DFT-r2SCAN run on Pr5OsTl2 (space group Pbam) finished: ρ = 8.76 g/cc, energy above the lowest-energy combination of other phases = 11 meV atom⁻¹, density of states at the Fermi level = 0.83 per eV per atom
DFT-r2SCAN run on Al6WO12(11-26) surface (space group R-3) finished: specific surface energy = 1.66 J m-2